DFT results

[HSE06 hybrid DFT] Zn4MgSe4Te in #8: electron effective mass m* = 0.14 m_0
[r2SCAN+D3(BJ)-ATM] BiCaO3 in #146, at 5 GPa: lowest Γ-point phonon frequency excluding acoustic modes (imaginary reported as negative) = 108.3 cm^-1, mean electronic dielectric constant ε∞ = 4.725, n∞ (orientational average) = 2.174, birefringence Δn (ne − no) = -0.006
[rMGGAC] MgY3N in Pm-3m, -1.5% biaxial strain in the (001) plane (remark: doubtful: the average over energy may be far from the value at the Fermi level itself, and can even change the other way): DOS within ~0.2 eV of EF = 0.781 states/eV per atom
[PET-MAD-S 1.6 (machine-learned potential)] Ca3SiO in #74: lowest Γ-point phonon frequency excluding acoustic modes (imaginary reported as negative) = -26.39 cm^-1
[r2SCAN meta-GGA] rhombohedral Al4C3 in R-3m, -1.2% uniaxial strain along [11-20]: E_strain = 1.628 meV atom⁻¹, uniaxial stress (tension positive) = -3.771 GPa
[DFT (PBEsol)] SnPb5S5Se in #156, +1.2% biaxial strain in the (0001) plane (remark: doubtful: the gap is so narrow that the bands may be crossed or inverted): calculated lowest direct bandgap = 0.191 eV
[r2SCAN meta-GGA] Na5CsH4F2 in #65: calculated VBM–CBM gap = 3.68 eV
[rev-vdW-DF2] h-BN in P63/mmc, +2.4% biaxial strain in the (0001) plane, other dimensions held: E_strain = 32.24 meV atom⁻¹, average in-plane stress (tensile positive) = 22.96 GPa
[optB88-vdW] GaBaSi in #187: volume = 26.8 Å^3/atom
[r2SCAN meta-GGA] NaInI4 in I-4: calculated lowest direct bandgap = 3.197 eV
[SevenNet-0 (machine-learned potential)] In2Na2SiGe3O12 in #1: lowest Γ-point phonon frequency excluding acoustic modes (imaginary reported as negative) = 77.29 cm^-1
[PBEsol+D3(BJ)] Sn3CdO4 in #38 (remark: doubtful: it includes the strain energy of another functional's geometry): formation enthalpy = -1.27 eV atom⁻¹
[HSE06 hybrid DFT] TaRuAl in P-62m: calculated VBM–CBM gap = 0.00 eV
[HSEsol] CdHg4Se4Te in #44: calculated VBM–CBM gap = 0.00 eV
[rVV10] Ge2Bi2Se5 in #160: G_VRH = 12.94 GPa, Hill Young's modulus EH = 34.55 GPa, second-order elastic constant C11 = 68.08 GPa, second-order elastic constant C12 = 29.00 GPa, second-order elastic constant C13 = 21.51 GPa, second-order elastic constant C33 = 43.38 GPa
[HISS+SOC] Au2ScLuO6 in #10, on the lattice of ScGaAu2O6: calculated VBM–CBM gap = 2.94 eV
[DFT (PBEsol)] PtV5 in #12: Debye temperature from elastic wave velocities = 422.7 K
[r2SCAN+D3(BJ)-ATM] AlSc2F9 in #164, -2.4% biaxial strain in the (0001) plane: calculated lowest direct bandgap = 7.299 eV
[PET-MAD-S 1.6 (machine-learned potential)] AgLa5S8 in #216: volume = 30.1 Å^3/atom
[DFT-LDA] AlInZr2 in #123, +1% biaxial strain in the (100) plane (remark: without LO-TO splitting): highest Γ-point phonon frequency = 307 cm^-1
[r2SCAN meta-GGA] Cd3ZnMg6 in #8 (remark: doubtful: the cell and its end members may not have kept one structure): enthalpy of mixing ΔH_mix from the Immm end members Mg3Zn2 and Mg3Cd2 = 7.593 meV atom⁻¹
[r2SCAN+D3(BJ)-ATM] NbHfLaO6 in #163, -1% biaxial strain in the (0001) plane: E_strain = 2.707 meV atom⁻¹, average in-plane stress (tensile positive) = -3.060 GPa
[DFT (PBEsol)] Ca2Rh3Co in R-3m: shear sound speed (polycrystalline) = 2.599 km/s, Debye temperature from elastic wave velocities = 340.2 K
[optB88-vdW] CdZn2Ge3As6 in #5: volume = 25.1 Å^3/atom